compound, space group, system, functional, remark, "defect formation energy of dissolved Mn, chemical potentials fixed by bulk Mn and bulk Si [eV]"
ZrSi2, Cmcm, "Mn on Si's site, the lowest of the inequivalent sites", DFT-r2SCAN, not checked against measurements, 0.62